First-principles data

formula  symmetry  theory  lowest photon energy with direct absorption coefficient α_dir ≥ 1 μm⁻¹ [eV]  calculated energy difference ΔE (absorption onset minus band gap) [eV]  lowest photon energy with direct absorption coefficient α_dir ≥ 10 μm⁻¹ [eV]  absorption coefficient at 589 nm from direct transitions [per μm]  limiting efficiency of a 0.5-micrometre-thick solar cell based on the direct absorption spectrum [%]
C3H8INO2  P21/c, No. 14  r2SCAN+rVV10 shifted to the HSE06 gap  5.02  0.00  6.48  0.00  0.0